First-principles data

Compound & System & Theory & Remark & ⁷⁵As nuclear quadrupole coupling constant [MHz] & η & Voronoi spin population of the atom [electrons] & s-orbital spin population in the atom's PAW sphere [electrons] & Atomic p spin population ρp (PAW sphere) [electrons] & d-projected spin magnetization within the atom's PAW sphere [electrons] \\
\hline
GaAs (gallium arsenide) & O substituting for As complexed with Be substituting for Ga, charge -1, spin 1/2, about Cs symmetry, nucleus: As with 4 Ga at 2.44 to 2.46 Å, 2.46 Å from the atom with the most spin & hybrid DFT (HSE06) & this charge is never the stable one & 16.1 & 0.44 & 0.064 & 0.005 & 0.024 & 0.002 \\